Simulation summary

BaSrCa<sub>2</sub>O<sub>4</sub> (P4/mmm) by r2SCAN+D3(BJ)-ATM → electron effective mass 0.55 m_e
BeMgCd2Te2Se2 (Cmm2) by AM05 → electron effective mass 0.14 m_e
NaPSSe<sub>2</sub> (Immm) by PBEsol (remark: doubtful) → electron effective mass 0.46 m_e
Bi<sub>2</sub>STeI<sub>2</sub> (P3m1) by r2SCAN+rVV10 → electron effective mass 1.34 m_e
MnCd3Se4 (P-42m) by PBEsol → electron effective mass 0.11 m_e
Nb<sub>2</sub>O<sub>2</sub>I<sub>3</sub>Br (P1) by PBEsol → electron effective mass 0.95 m_e
SrCaAlTaO<sub>6</sub> (F-43m) by LDA → electron effective mass 0.69 m_e
Sc<sub>2</sub>CS (I-42d) by OFR2 → electron effective mass 0.50 m_e
Zr<sub>3</sub>PbO<sub>8</sub> (C222) by revTPSS → electron effective mass 1.66 m_e
CaSnSe2 (R-3m) by PBEsol → electron effective mass 0.19 m_e
RbAgGaF5 (Pmmm) by LDA → electron effective mass 0.58 m_e
Li<sub>2</sub>CuGaF<sub>6</sub> (C2/m) by PBEsol+D3(BJ) → electron effective mass 0.85 m_e